Simulation summary

tetragonal lead titanate [P4mm, no. 99], -0.75% uniaxial strain parallel to [110] by DD-RSH-CAM -> calculated band gap 3.64 eV
Ba<sub>2</sub>LaTaO<sub>6</sub> [R-3, no. 148], +1.6% uniaxial strain parallel to [1-100] by ωB97X (remark: doubtful: the cells may differ in a second way, such as a distortion that only some of them made, so their differences needn't come from the stated change) -> calculated smallest direct gap 10.30 eV
ordered In<sub>0.5</sub>Ga<sub>0.25</sub>Al<sub>0.25</sub>Sb<sub>0.75</sub>As<sub>0.25</sub> [P1, no. 1] by hybrid DFT (HSE06) -> formation energy -0.28 eV per atom
ordered In<sub>0.2</sub>Ga<sub>0.8</sub>As [R3m, no. 160] by DFT (r2SCAN) -> formation energy -0.42 eV per atom
Sn<sub>2</sub>HfGeN<sub>4</sub> [Cm, no. 8] by r²SCAN+D3(BJ) -> electron effective mass 0.49 electron masses
calcium peroxide [C2/c, no. 15] by r²SCAN+D4 -> volume 12.2 Å³ per atom
InGaPSb [P3m1] by PET-OMat-S (machine-learned potential) -> mean lattice thermal conductivity at 300 K 3.212 W/(m K), lattice thermal conductivity across the c axis at 300 K 3.514 W/(m K), lattice thermal conductivity along the c axis at 300 K 2.607 W/(m K), mean lattice thermal conductivity at 300 K with a single isotope of each element 3.227 W/(m K)
ordered Mg<sub>0.75</sub>Hg<sub>0.25</sub>S [Cmmm, no. 65] by DFT (PBEsol) -> formation energy -1.08 eV per atom
Zr<sub>2</sub>NiGe [P2<sub>1</sub>/m, no. 11] by DFT (PBEsol) (remark: without LO-TO splitting) -> highest zone-center phonon 249 cm⁻¹
CuAgB<sub>2</sub>S<sub>2</sub>Se<sub>2</sub> [C2, no. 5] by r²SCAN+D4 -> hole mass (harmonic mean over directions) 0.793 m_e, highest zone-centre vibration of the computed cell 648.2 cm⁻¹, energy of mixing from CuBSSe and AgBSSe in the I212121 structure 32.16 meV/atom
Ti<sub>2</sub>Pt<sub>2</sub>AlSb [I-42d, no. 122] by PET-OMat-S (machine-learned potential) (remark: without LO-TO splitting) -> highest zone-center phonon 334 cm⁻¹
ZrRuIrSi<sub>2</sub> [I-4m2, no. 119] by SevenNet-0 (machine-learned potential) -> elastic constant C44 9.34 GPa, Poisson's ratio (Hill average) 0.433, longitudinal speed of sound in a polycrystal 4.831 km/s, transverse speed of sound in a polycrystal 1.664 km/s, elastic Debye temperature 225.0 K
ordered Ta<sub>0.25</sub>Nb<sub>0.75</sub>N [Cmm2, no. 35] by DFT (PBEsol) -> density of states within about 0.2 eV of the Fermi level 0.102 states/eV per atom, shear modulus (Hill average) 234.4 GPa, Young's modulus (Hill average) 573.2 GPa, Poisson's ratio (Hill average) 0.222, longitudinal speed of sound in a polycrystal 8.084 km/s, transverse speed of sound in a polycrystal 4.830 km/s
Ti<sub>2</sub>Ge [I4/mcm, no. 140] by hybrid DFT (HSE06) -> density of states within about 0.4 eV of the Fermi level 0.387 states/eV per atom, highest zone-centre vibration of the computed cell 351.3 cm⁻¹
GaAl4PSb4 [R3m] by hybrid DFT (HSE06) -> calculated band gap 0.80 eV
FeCo<sub>2</sub>Pb [Fm-3m, no. 225] by hybrid DFT (HSE06) -> volume 14.4 Å³ per atom
Mg2CdZn2Te5 [R3m] by DFT (r2SCAN) -> density 4.833 g/cm³, mean distance to the nearest neighbour 2.722 Å, lattice constant a 4.475 Å, lattice constant c 55.26 Å, mean distance from the Te site to its 4 nearest neighbours 2.749 Å
Bi2OS2 [P4/nmm], +1% biaxial strain in the (001) plane by PET-MAD-S 1.6+D3(BJ) (machine-learned potential) (remark: without LO-TO splitting) -> highest zone-center phonon 469 cm⁻¹
CdPb<sub>2</sub>Se<sub>3</sub> [P-3m1, no. 164], lattice fixed to that of MgPb<sub>2</sub>Se<sub>3</sub> by SevenNet-l3i5 (machine-learned potential) (remark: without LO-TO splitting) -> highest zone-center phonon 157 cm⁻¹
KCs<sub>2</sub>F<sub>3</sub> [I4/mmm, no. 139] by DFT (PBEsol) -> elastic constant C11 7.92 GPa, elastic constant C12 9.84 GPa, elastic constant C13 9.19 GPa, elastic constant C33 18.21 GPa, elastic constant C44 0.97 GPa
ordered In<sub>0.5</sub>Al<sub>0.5</sub>N [R-3m, no. 166], (11-20) plane strained biaxially by +1.6%, remaining dimensions unchanged by hybrid DFT (HSE06) -> calculated band gap 2.77 eV; vs observed: In0.5Al0.5N (alloy, wurtzite, P63mc): optical gap 2.56 eV (film, sputtered on sapphire, degenerate n-type 10^20-10^21 cm-3, Burstein-Moss shifted)
RbCa<sub>2</sub>TaO<sub>5</sub> [Immm, no. 71] by DFT (PBEsol) -> static dielectric constant 22.2
ordered Mg<sub>0.5</sub>Zn<sub>0.5</sub>Se<sub>0.5</sub>Te<sub>0.5</sub> [Cc, no. 9] by PET-OMAD-S (machine-learned potential) -> bulk modulus 46 GPa
KTlTeSe4 [Cm], +2.4% biaxial strain in the (001) plane, other dimensions held by hybrid DFT (HSE06) -> calculated smallest direct gap 1.588 eV